Computed values

Formula & Symmetry & System & Functional & Remark & Result \\
\hline
methylated amorphous SiO$_{2}$ with 2.8 Si-CH$_{3}$/nm² and 1.4 OH/nm² (model of SiOCH) & - & reaction phenol → OPh* + H* (by O-H scission, opening one of the surface's Si-O bonds), supercell area of 1.45 nm² & r2SCAN+rVV10 & not checked against measurements; one patch of a glass that a learned potential made; the slab may have a lower form & reaction energy to the adsorbed products, relative to the separated reactants -0.87 eV \\
5-layer stack of WSe2 in AbA BcB AbA BaB CbC stacking & - & stacking sequence read from the bottom up, capital letters denote anions & LDA & not checked against measurements & VBM relative to the vacuum level above -4.979 eV; E$_{C}$ − E$_{vac}$,top -4.026 eV \\
amorphous Al2O3 with 7.2 OH per nm² & - & reaction aniline → NHPh* + H* (by N-H scission), 1.11 nm² cell, gas at 10 Pa & transition-state theory on rev-vdW-DF2//r2SCAN+rVV10 & this method missed its lab check on sticking probabilities; one patch of a glass that a learned potential made; other bonds change too; the slab has a lower form; with estimated vibrations & common logarithm of the forward reaction rate coefficient (per second, from the adsorbed state) at 250 °C 1.4 \\
gas-phase reaction Mo(OEt)6 + NH3 → Mo(NH2)(OEt)5 + EtOH & - & - & ωB97M(2)//PBE0-D3(BJ) & not checked against measurements; the barrier from the reactants' complex may be much higher & apparent enthalpy barrier of the single step at 298 K, relative to infinitely separated reactants 94.0 kJ mol⁻¹ \\
diamond cubic Si & - & Cd at an interstitial site (Cd$_{i}$), charge +1, spin 1/2, about Td symmetry, nucleus: Si with 4 Si at 2.34 to 2.35 Å, 4.88 Å from the atom with the most spin, mean of 4 alike & DD-PBE0 on HSE06 geometries & this charge is never the stable one; probably depends on the cell's size; the isotropic part lacks core polarization & isotropic hyperfine constant a(²⁹Si) -63.0 MHz; ²⁹Si anisotropic hyperfine parameter b (with A∥ = a + 2b) -4.20 MHz \\
Zr(NEtMe)4 adsorbed on bare cubic TaN(100), distorted & - & undissociated, 0.65 molecules/nm² & r2SCAN+rVV10 & the thin slab distorts; the surface is metastable, as it has a lower form & Q$_{Bader}$(adsorbate), net -0.30 e; work function change upon adsorption -0.91 eV \\
clean strained-Si (001) surface (2×1, +3.0% in-plane strain) & - & reaction Ga (adatom) + Si (top layer) → Ga (top layer) + Si (adatom) (an adatom's exchange into the top layer), surface supercell of 2.51 nm² & r2SCAN+rVV10 & not checked against measurements; a bare dimer is flat rather than buckled in some state; on this stretched face a flat dimer may be lower & E$_{rxn}$ -0.05 eV \\
Ta(111)/w-Al$_{0.67}$Sc$_{0.33}$N(0001)/Ta(111) capacitor in short circuit & - & 8 cation planes thick, ordered alloy with zigzag chains of the rarer cation, bcc Ta strained to fit the film, single domain, planes counted from the interface that the polarization points away from & r2SCAN+rVV10 & not checked against measurements; the electrode is strained by up to 5.3%; an electrode reconstructed; an interface reacted & avg. cation Bader charge, cation plane no. 7 2.21 e; avg. cation Bader charge, cation plane no. 8 1.72 e \\
lone Cu adatom on two epitaxial W monolayers strained to the in-plane lattice of the underlying Ta(110) & - & - & transition-state theory on RPBE with r2SCAN+rVV10's prefactor & not checked against measurements; the added element's arrangement is assumed & Γ$_{hop}$ per path in the easiest direction at 25 °C 7.1e+06 s⁻¹; Γ$_{hop}$ per path in the easiest direction at 100 °C 7.1e+07 s⁻¹; Γ$_{hop}$ per path in the easiest direction at 250 °C 9.8e+08 s⁻¹; Γ$_{hop}$ per path in the easiest direction at 400 °C 4.2e+09 s⁻¹ \\
gaseous HfCl(OMe) & - & name: chloro(methoxo)hafnium & binary-encounter-Bethe (BEB) theory on Hartree-Fock orbitals with an ωB97M-V threshold & not checked against measurements; Hartree-Fock's electronic state may differ from DFT's; the spin-orbit correction may lower a closed shell slightly too much & k$_{ion}$ (Maxwellian electrons, k$_{BT}$ = 2 eV) 9.8e-16 m³/s; k$_{ion}$ (Maxwellian electrons, k$_{BT}$ = 3 eV) 5.2e-15 m³/s; k$_{ion}$ (Maxwellian electrons, k$_{BT}$ = 5 eV) 2.4e-14 m³/s; k$_{ion}$ (Maxwellian electrons, k$_{BT}$ = 10 eV) 1e-13 m³/s \\
a-InGaZnO$_{4}$ (low density, 4.75 g/cc) & - & O atom (bonded to 1 In, 1 Ga and 1 Zn; 2.41 Å from the defect) at an O vacancy (charge +2; the missing O was bonded to 1 In and 2 Ga; nearest metals Ga at 1.9 Å, Ga at 2.0 Å, In at 2.4 Å, Ga at 3.3 Å and Ga at 3.5 Å) & LAK on r2SCAN geometries & such values missed their lab check; a learned potential made the glass & ¹⁷O quadrupole coupling constant (C_Q) 3.89 MHz \\
the gas-phase dissociation VEtCl3⁻ → VEtCl2⁻ (rearranged) + Cl & - & - & ωB97M-V//ωB97X-D3(BJ) & not checked against measurements & dissociation energy D_0 4.54 eV \\
wurtzite Al0.67Sc0.33N with B on 4.17% of the cation sites & - & stress-free, one quasi-random Al30Sc16B2N48 cell, single domain & HSE06 & not checked against measurements & stress-form piezoelectric constant (e33) 2.84 C m⁻²; stress-form piezoelectric constant (e31) -0.77 C m⁻²; stress-form piezoelectric constant (e15) -0.22 C m⁻²; piezoelectric modulus e$_{31}$,f of a laterally clamped film -2.61 C m⁻² \\
Mo(110) surface, no adsorbates or surface termination groups & - & reaction HfCl4 → HfCl3* + Cl* (dissociative adsorption), surface supercell of 1.12 nm² & r2SCAN+rVV10 & - & net Bader charge of the reacting Hf atom at the saddle point 1.64 e; net Bader charge of the reacting Cl atom at the saddle point -0.68 e \\
hydroxylated ($\bar{1}$11) surface of monoclinic ZrO$_{2}$, with 4.5 bridging OH groups per nm² & - & bis(ethylcyclopentadienyl)ruthenium adsorbed on a full inhibitor layer of butanal (bound by butanal + H* → C4H9O*; 3.0 per nm²), less one molecule per cell,, supercell area of 1.33 nm² & HSE06-D3(BJ)//r2SCAN+rVV10 & not checked against measurements & adsorption energy for molecular (undissociated) adsorption, negative if favourable -1.31 eV \\
L12 Al$_{3}$Sc Σ5 (310)[001] STGB containing Sc substituted for Al & - & solute coverage of 0.95 nm⁻² & PBEsol + Landauer transport & the same calculation in r2SCAN missed its lab check on pure metals' clean boundaries; may not be converged & increase in resistance-area product over the clean boundary 0.12 fΩ m²; RA 1.88 fΩ m²; R̄ 52.2 %; Landauer conductance per unit cross-sectional area 0.2776 ×10¹⁵ S/m² \\
anatase (TiO$_{2}$) & - & vacant O site (Va$_{O}$), charge +2, atom: Ti with 5 O at 1.80 to 1.93 Å, 1.8 Å from the defect & r2SCAN ΔSCF & such values missed their lab check, which had only other elements & Ti 2p core-electron binding energy shift (ΔCEBE) relative to the pristine lattice -0.21 eV; Ti 2p initial-state CLS vs. defect-free bulk -0.42 eV; final-state contribution to the Ti 2p core-level shift relative to the perfect crystal 0.21 eV \\
ScRu3C & Pm-3m & r2SCAN structure & r2SCAN + Boltzmann transport with a constant mean free path & this method missed its lab check & Hall carrier density at 295 K from the absolute value of the average Hall coefficient 3.01 ×10²² cm⁻³; μ$_{Hall}$/ℓ (T = 295 K, MFP ℓ in nm) 1.59 cm²/Vs \\
In-Ga-O in the amorphous phase (In:Ga at. ratio 1:1) & - & O atom (bonded to 2 In and 1 Ga at 1.85 to 2.25 Å), pristine structure from quench run 1 & r²SCAN & such values missed their lab check; a learned potential made the glass & ¹⁷O quadrupole coupling constant (C_Q) -5.15 MHz; quadrupole asymmetry parameter η 0.77 \\
amorphous Si$_{3}$N$_{4}$ film surface with NH$_{2}$ and NH site densities of 4.3 and 4.3 nm⁻², respectively & - & reaction [C2H3O2]* + HfI4 → I* + [C2H3O2]HfI3 at a full inhibitor layer of acetic acid (bound by AcOH + NH2* → C2H3O2* + NH3; 4.3 per nm²), less one molecule per cell,, 1.16 nm² surface unit cell, gas-phase pressure of 10 Pa & transition-state theory on rev-vdW-DF2//r2SCAN+rVV10 & not checked against measurements; its edge-sharing tetrahedra may be unusually reactive; one patch of a glass that a learned potential made; the slab has a lower form; with estimated vibrations & log10 of net reaction events per site per second at 150 °C, disregarding competing reactions -14.8; log10 of net reaction events per site per second at 250 °C, disregarding competing reactions -10.1; log10 of net reaction events per site per second at 350 °C, disregarding competing reactions -8.7 \\
V_O–N complex near the a-Al$_{2}$O$_{3}$/a-SiO$_{2}$ interface & - & 1.2 Å into the a-Al$_{2}$O$_{3}$ from interface 1 & r²SCAN & one site in one model; one charge is only metastable; the glass itself may hold the carrier; includes a wider rearrangement of the stack; the same calculation in HSE06 missed its lab check & (+3/+2) charge transition level above the a-Al$_{2}$O$_{3}$ VBM -0.79 eV \\
a single Ir adatom on Ir(111) with Zn in a quarter of its top layer & - & - & r2SCAN+rVV10 & the added element's arrangement is assumed & shortest distance to an Ir atom at the most stable adsorption site 2.44 angstrom; adatom z coordinate at its ground-state site, with the clean surface's topmost atom at z = 0 1.68 angstrom; Bader partial charge at the energetically preferred site -0.16 e; adatom local spin magnetic moment, magnitude, by Hirshfeld analysis at the energetically most favorable site 0.31 μB \\
gaseous cyclo[CH(CH2CH3)CH2CH2CH2CH2CH2] & - & 10 Pa in N$_{2}$ diluent (100 Pa) & unimolecular rate theory on r2SCAN-D4//PBE0-D3(BJ) & the same calculation in ωB97M-V missed its lab check on main-group rates; faster routes may be missing & log10 of the upper limit to the total single-step unimolecular decomposition rate in s⁻¹ at 100 °C -24.4; log10 of the upper limit to the total single-step unimolecular decomposition rate in s⁻¹ at 200 °C -14.8; log10 of the upper limit to the total single-step unimolecular decomposition rate in s⁻¹ at 300 °C -8.6; log10 of the upper limit to the total single-step unimolecular decomposition rate in s⁻¹ at 400 °C -4.3; temperature for an upper-limit total one-step unimolecular decomposition rate of 0.01 s⁻¹ 465 °C \\
cyclo[CCCH(O)CHCH]_ad + O_ad → cyclo[CCCCH(O)CH]_ad + OH_ad on the (10$\bar{1}$5) surface of Ru & - & - & r2SCAN+rVV10//rev-vdW-DF2 & not checked against measurements & ΔE$_{rxn}$ (species adsorbed separately) 0.43 eV \\
GaP & F$\bar{4}$3m & Sn substituting for Ga at the (110) antiphase boundary, laterally shifted from the ideal geometry, q = +1, referenced to the corresponding bulk site & r2SCAN (VASP) & not checked against measurements & segregation energy at a site with 3 phosphorus and 1 gallium neighbours, 0.9 Å from the fault centre -0.325 eV; site energy at 2.9 Å from the fault center with 4 P neighbors -0.019 eV; site energy at 4.9 Å from the fault center with 4 P neighbors -0.003 eV; site energy at 6.8 Å from the fault center with 4 P neighbors -0.017 eV \\
bare (111) surface of Cu$_{2}$O & - & ordered monolayer of the sulfonic acid C12H26O3S (R-SO3H → RSO3* + H*, R = dodecyl, H* on a surface anion), surface density 4.84 molecules per nm², 3 in each cell & rev-vdW-DF2 & this kind of calculation missed its lab check; a non-stoichiometric surface may be more stable; not every molecule is bonded to the surface; protons moved, so the layer isn't quite the equation's product; includes a rearrangement of the surface & monolayer height, measured from the uncoated surface's highest atom to the molecules' highest atom with H omitted 15.8 angstrom \\
gaseous CuHF⁻ & - & singlet, anion of: fluorohydridocopper & ωB97X-D3(BJ) & - & Hirshfeld partial charge on copper -0.10 e; Hirshfeld partial charge on hydrogen -0.33 e; Hirshfeld partial charge on fluorine -0.56 e \\
wurtzite AlN & P63mc & P on N's site, charge +3, spin 1/2, about C1 symmetry, nucleus: Al with 4 N at 1.87 to 1.91 Å, 4.97 Å from the atom with the most spin & PBEsol on HSE06 geometries & a lower, rearranged state exists; the isotropic part lacks core polarization & a$_{iso}$(²⁷Al) 8.12 MHz; ²⁷Al anisotropic hyperfine constant b (A∥ = a + 2b) 2.09 MHz \\
gas-phase dissociation Sn(O)Me2 → SnMe2 + O & - & - & CCSD(T)//ωB97X-D3(BJ) & not checked against measurements & bond dissociation energy (BDE) at 0 K 3.72 eV \\
hexagonal La2O3 & P-3m1 & Ge on La's site next to N on O's site, charge +2, at a 4-fold site of O, C1 symmetry & PBEsol at r2SCAN's lattice & further local modes may be missing & length of the defect's N-O bond 1.489 angstrom \\
TiAlN2 & I41/amd & Zn on Al's site, an ordered alloy & r²SCAN & not checked against measurements & defect formation energy of dissolved Zn, chemical potentials fixed by bulk Zn and bulk Al 2.30 eV \\
gas-phase reaction Fe(acac)2 + H2O → Fe(OH)(acac) + Hacac & - & acac: acetylacetonato & ωB97M(2)//ωB97M-V & not checked against measurements; the saddle lies below the separated products; the barrier from the reactants' complex may be much higher & apparent enthalpy barrier of the single step at 298 K, relative to infinitely separated reactants 25.7 kJ mol⁻¹ \\